Crystal, System, Functional, Remark, Result
amorphous TiO2 with 4.1 OH per nm², "reaction O-H* + Hf(NMe2)4 → O-Hf(NMe2)3* + HNMe2 (Hf(NMe2)4 = tetrakis(dimethylamido)hafnium) at a full inhibitor layer of butanethiol (bound by BuSH + OH* → C4H9S* + H2O; 2.7 per nm²), less one molecule per cell,, 1.46 nm² cell", r2SCAN+rVV10, not checked against measurements; one patch of a glass that a learned potential made, reaction energy (from the separated reactants to the adsorbed products) -2.62 eV; reaction energy (from the separated reactants to the separated products) -1.82 eV
CCN* ⟶ C2* + N* at the Si-terminated (011) facet of IrSi (lattice constants b < a < c), -, r2SCAN+rVV10//rev-vdW-DF2, not checked against measurements, reaction energy (each species adsorbed separately) 1.47 eV
the reaction AlHCl2* → AlCl2* + H* on Al-terminated γ-TiAl(110), -, RPBE//rev-vdW-DF2, this method puts whole depositions too far uphill, reaction energy (each species adsorbed separately) -0.38 eV
AlH(N(CH₃)₃)* → AlH* + N(CH₃)₃* on the Al-terminated Al₃Ti(110) surface, -, r2SCAN+rVV10//rev-vdW-DF2, this method puts whole depositions too far uphill, reaction energy (each species adsorbed separately) 0.02 eV
*CH₃C(CH₂)C(CH₂)(CH₃)O → *CH₃C(CH₂)(O)C(CH₂)CH₂ + *H over Ru(101̄1), -, RPBE//rev-vdW-DF2, not checked against measurements, reaction energy (each species adsorbed separately) -0.31 eV
a-SiO₂ slab with 4.1 surface OH per nm², "reaction APTES → C9H22NO3Si* + H* (by N-H scission, opening one of the surface's Si-O bonds; APTES = (3-aminopropyl)triethoxysilane), simulation cell cross-section 1.45 nm²", optB88-vdW//r2SCAN+rVV10, not checked against measurements; one patch of a glass that a learned potential made; the slab has a lower form, reaction energy (from the separated reactants to the adsorbed products) -1.49 eV
hydroxylated α-Al₂O₃(0001) surface (15.3 bridging OH nm⁻²), "reaction O-H* + O-ZrCl3* → (O)2ZrCl2* + HCl (later ligand exchange; following O-H* + ZrCl4 → O-ZrCl3* + HCl; the grafted Zr is bonded to one O and two OH of the surface), periodic surface cell, 1.37 nm²", HSE06-D3(BJ)//r2SCAN+rVV10, not checked against measurements; other bonds change too, "reaction energy (to the separated products) 2.02 eV; reaction energy (to the adsorbed products, before desorption) 1.21 eV; desorption energy of the gaseous product 0.81 eV"
reaction Ru(acac)* → Ru* + acac* on Al-terminated RuAl(100), acac: acetylacetonate, RPBE//rev-vdW-DF2, this method puts whole depositions too far uphill, reaction energy (each species adsorbed separately) 0.25 eV
bare TiN(100), "reaction WF6 → WF6* (between the inhibitors) at a full inhibitor layer of butanethiol (bound by BuSH → C4H9S* + ½ H2; 5.6 per nm²), less one molecule per cell,, 1.78 nm² cell", r2SCAN+rVV10, "not checked against measurements; the inhibitors move aside, over an unknown barrier; the reference layer relaxed to a lower form", reaction energy (from the separated reactants to the adsorbed products) -1.97 eV
AlH₃(N(CH₃)₃)* → AlH₃* + N(CH₃)₃* on Al/Ir-terminated IrAl(110), -, optB88-vdW//rev-vdW-DF2, this method puts whole depositions too far uphill; a bond is so stretched that an adsorbate may be little more than its pieces, reaction energy (each species adsorbed separately) 0.21 eV
HCOOH* → HCO* + OH* on Ir(211), -, RPBE//rev-vdW-DF2, not checked against measurements, reaction energy (each species adsorbed separately) -0.78 eV
*CF₂ → *CF + *F over Rh(111), -, rev-vdW-DF2, not checked against measurements, reaction energy (each species adsorbed separately) -0.68 eV
reaction NH3* + I* → NH2* + HI* on Si-terminated ZrSi2(021) (axes c < a < b), -, RPBE//rev-vdW-DF2, not checked against measurements, reaction energy (each species adsorbed separately) 0.92 eV
"hydroxylated wurtzite ZnO(0001), with 5.6 bridging OH per nm²", "reaction O-ZnEt* + OH → O-Zn(OH)* + Et (ligand's substitution by a radical; following O-H* + ZnEt2 → O-ZnEt* + C2H6; the grafted Zn is bonded to one O and one OH of the surface), 1.08 nm² cell", r2SCAN+rVV10, not checked against measurements; the polar slab has an unscreened field, reaction energy (from the separated reactants to the separated products) -1.75 eV
surface reaction H₂O(ads) + O(ads) → 2 OH(ads) on Si-terminated TaSi₂(101̄2), -, RPBE//rev-vdW-DF2, not checked against measurements; the surface itself rearranges, reaction energy (each species adsorbed separately) -0.28 eV
amorphous-phase Al₂SiO₅, "reaction Si-O + H2O → Si-OH + H-O of one molecule with one Si-O bond, single site picked for low TS energy, d(Si–O) = 1.57 Å, attacked Si coordination 4 O, leaving O coordination 1 Si + 1 Al, ∠Si–O–Al = 147°", rev-vdW-DF2 on r2SCAN+rVV10 geometries, the same calculation in r2SCAN+rVV10 missed its lab check on reaction energies; a learned potential made the glass; other bonds change too; the search is unsure in glasses with a metal; the attacked bond doesn't fully break, "reaction energy (from the free gas and the empty glass, negative if favourable) -0.53 eV"
"H atom transfer from adsorbed HCHO to the Si-terminated C54-TiSi₂(111) surface, leaving HCO*", -, RPBE//rev-vdW-DF2, not checked against measurements, reaction energy (each species adsorbed separately) 0.35 eV
amorphous InGaZnO₄ with an areal OH density of 6.9 groups/nm², "reaction O-AlMe2* + H2O → O-AlMe(OH)* + CH4 (co-reactant's ligand exchange; following O-H* + AlMe3 → O-AlMe2* + CH4; the grafted Al is bonded to one O and one OH of the surface), periodic surface cell, 1.16 nm²", r2SCAN+rVV10, not checked against measurements; one patch of a glass that a learned potential made; other bonds change too, "reaction energy (from the separated reactants to the separated products) -0.91 eV; reaction energy (from the separated reactants to the adsorbed products, before desorption) -1.08 eV; desorption energy of the gaseous product 0.17 eV"
reaction Ni(Cp)* + H* → Ni* + CpH* on Ni-terminated δ-Ni2Si(100) (axes b < a < c), -, r2SCAN+rVV10//rev-vdW-DF2, this method puts whole depositions too far uphill, reaction energy (each species adsorbed separately) 0.05 eV
CH₂NH* → CHNH* + H* on Co/Si-terminated CoSi(100), -, optB88-vdW//rev-vdW-DF2, not checked against measurements, reaction energy (each species adsorbed separately) 0.51 eV
Al(N(CH₃)₂)F* → AlF* + N(CH₃)₂* on the Al/Rh-terminated RhAl(110) surface, -, optB88-vdW//rev-vdW-DF2, this method puts whole depositions too far uphill, reaction energy (each species adsorbed separately) 0.52 eV
*CH₂N → *CH₂ + *N over Mo(111), -, optB88-vdW//rev-vdW-DF2, not checked against measurements, reaction energy (each species adsorbed separately) -0.48 eV
the reaction CH3CHO* → CH3CO* + H* on Cu(111), -, rev-vdW-DF2, not checked against measurements, reaction energy (each species adsorbed separately) 0.23 eV
the reaction W(CH3)* → W* + CH3* on W(110), -, RPBE//rev-vdW-DF2, this method puts whole depositions too far uphill, reaction energy (each species adsorbed separately) -0.01 eV
Ge(001)-(2×1) with all other surface sites capped by Cl, "reaction SiH4(g) → SiH3* + H* (dissociative adsorption) at the two atoms of one dimer (bare Ge and bare Ge), periodic surface cell, 2.56 nm²", RPBE//r2SCAN+rVV10, not checked against measurements, reaction energy (from the separated reactants to the product) -0.86 eV
H-covered Si(001)-2×1 with unrebonded SB steps, "reaction SiHSiH3(g) + H* → SiH2(SiH3)* (insertion in a surface bond) at a surface Si atom at a step's edge, periodic surface cell, 4.73 nm²", rev-vdW-DF2//r2SCAN+rVV10, not checked against measurements; a structure isn't fully relaxed, reaction energy (from the separated reactants to the product) -2.37 eV
hydroxylated m-ZrO₂(1̄11) surface (4.5 bridging OH/nm²), "reaction O-H* + HfCl4 → O-HfCl3* + HCl at a full inhibitor layer of butanethiol (bound by BuSH + OH* → C4H9S* + H2O; 3.0 per nm²), less one molecule per cell,, simulation cell cross-section 1.33 nm²", rev-vdW-DF2//r2SCAN+rVV10, not checked against measurements, reaction energy (from the separated reactants to the separated products) -1.04 eV
CH₃CC* ⟶ CH₂CC* + H* at the Si-terminated (011) facet of PtSi (lattice constants b < a < c), -, rev-vdW-DF2, not checked against measurements, reaction energy (each species adsorbed separately) -0.28 eV
AlH(CH₃)₂Cl* dissociation into AlH(CH₃)Cl* and CH₃* on the Al/Ni-terminated NiAl(110) surface, -, rev-vdW-DF2, this method puts whole depositions too far uphill, reaction energy (each species adsorbed separately) -0.57 eV
elementary step Mo(OH)* → Mo* + OH* on the Si-terminated (112) surface of the tetragonal polymorph of MoSi₂, -, optB88-vdW//rev-vdW-DF2, this method puts whole depositions too far uphill, reaction energy (each species adsorbed separately) 0.16 eV
bond scission of adsorbed SiCl₃CH₃ that gives CH₃* and SiCl₃* on the Si-terminated (111) surface of CoSi₂, -, r2SCAN+rVV10//rev-vdW-DF2, not checked against measurements, reaction energy (each species adsorbed separately) -0.75 eV
bond scission of adsorbed SiH₂N(CH₃)₂ that gives N(CH₃)₂* and SiH₂* on the Si-terminated (101̄2) surface of NbSi₂, -, RPBE//rev-vdW-DF2, not checked against measurements, reaction energy (each species adsorbed separately) -0.13 eV